Calculated properties

| Formula | Symmetry | Case | Method | Remark | Result |
|---|---|---|---|---|---|
| Al(111) with no preadsorbed species | - | band of the antisymmetric C-H stretch of CH2 bonded to C and Ru (2 modes per cell) at the reacting site after the step Ru(dmbd)(CO)3 → Ru(dmbd)(CO)2* + CO* (dmbd = 2,3-dimethylbutadiene), 1.1 nm² cell | r2SCAN+rVV10 | such values missed their lab check in r2SCAN+rVV10; the product may have lower forms | harmonic wavenumber (intensity-weighted mean) 3165 cm-1; anharmonic wavenumber (Morse estimate) 3031 cm-1; harmonic wavenumber with D in place of H 2354 cm-1 |
| a-SiO2 terminated by OH at an areal density of 4.1 nm⁻² | - | band of the O-H stretch of hydrogen-bonded OH bonded to Si (the lower in wavenumber of 2 such; one mode per cell) at the reacting site before the step O-H* + Si(nPr)(OMe)3 → O-Si(OMe)3* + C3H8, 1.5 nm² cell | rev-vdW-DF2 | such values missed their lab check in r2SCAN+rVV10; one small patch, and a learned potential made the glass | harmonic wavenumber 3288 cm-1 |
| a-InGaZnO4 terminated by OH at an areal density of 6.9 nm⁻² | - | gain peak (mostly the O-H stretch of hydrogen-bonded OH bonded to Ga and In; the lower in wavenumber of 2 such) in the infrared difference spectrum (after less before, reacting groups only, field normal to the surface, 20 cm-1 line width) of the step O-H* + MoO2Cl2 → O-MoO2Cl* + HCl, 1.2 nm² cell | r2SCAN+rVV10 | such values missed their lab check in r2SCAN+rVV10; one small patch, and a learned potential made the glass; the product may have lower forms | harmonic wavenumber 3275 cm-1 |
| wurtzite gallium nitride | - | complex of a substitutional aluminum impurity at the gallium site and interstitial nitrogen, charge +3, C3v symmetry, local vibrational mode: the 3rd highest of 6, mostly of atoms other than the defect's N and Al | r²SCAN | less sure, as it changed much in a smaller cell; may lie within the host's longitudinal optical band | harmonic wavenumber 754 cm-1 |
| clean Si(100)-p(2×2) with buckled dimers | - | band of the antisymmetric N-C stretch of CH3 bonded to N (the highest in wavenumber of 3 such; one mode per cell) at the reacting site after the step HfCp(NMe2)3 → Hf(C5H5)(NMe2)2* + NMe2*, 1.2 nm² cell | PBEsol | the product may have lower forms | harmonic wavenumber 1183 cm-1 |
| cubic yttrium oxide | - | complex of a substitutional aluminum impurity at the yttrium site and a substitutional nitrogen impurity at the oxygen site, charge -1, C1 symmetry, local vibrational mode: the only one found about its light atoms | r²SCAN | its lab check passed, but had no case like this; may lie within the host's longitudinal optical band | harmonic wavenumber 651 cm-1; harmonic wavenumber (¹⁵N in place of ¹⁴N at the defect's N) 648 cm-1 |
| β-Si3N4(0001) with 6.0 Cl and 6.0 NH per nm² | - | band of the antisymmetric Si-N stretch of NH bonded to two Si (mixed with the bend of NH bonded to two Si; 9 modes per cell), 1.5 nm² cell | PBEsol | such values missed their lab check in r2SCAN+rVV10 | harmonic wavenumber (intensity-weighted mean) 942 cm-1 |
| clean Ge(001)-(2×1) surface | - | band of the Ge-H stretch of GeH bonded to three Ge (one mode per cell) at the reacting site after the step AsH3(g) → AsH2* + H* (at the two atoms of one dimer (bare Ge and bare Ge)), 2.6 nm² cell | rev-vdW-DF2 | the product may have lower forms | harmonic wavenumber 1954 cm-1 |
| ZrSiO4 | I41/amd | N on O's site next to P on Si's site, charge -2, Cs symmetry, local vibrational mode: the highest of 3, mainly a stretch of P-N | HSE06 at r2SCAN's lattice | its lab check passed, but had no case like this; may lie within the host's longitudinal optical band | harmonic wavenumber 1159 cm-1 |
| zinc-blende gallium phosphide | - | complex of a substitutional silicon impurity at the gallium site and a vacant gallium site, charge -2, Cs symmetry, local vibrational mode: the 2nd highest of 4 | PBEsol at r2SCAN's lattice | - | harmonic wavenumber (64-site cell, one k-point) 428 cm-1 |
| Ir(111) with no preadsorbed species | - | band of the C-C stretch of CH3 bonded to C (2 modes per cell) at the reacting site after the step ZnEt2 → ZnEt* + Et*, 1.0 nm² cell | rev-vdW-DF2 | such values missed their lab check in r2SCAN+rVV10; the product may have lower forms | harmonic wavenumber (intensity-weighted mean) 986 cm-1 |
| bare Mo(110) | - | band of the symmetric stretch of H bonded to Mo and Si (mixed with the antisymmetric stretch of H bonded to Mo and Si; one mode per cell) at the reacting site before the step SiH2* → SiH* + H* (earlier: SiH4 dissociates at its bond to H, then the fragment gives H to the face), 1.1 nm² cell | r2SCAN+rVV10 | such values missed their lab check in r2SCAN+rVV10 | harmonic wavenumber 1568 cm-1; harmonic wavenumber with D in place of H 1114 cm-1 |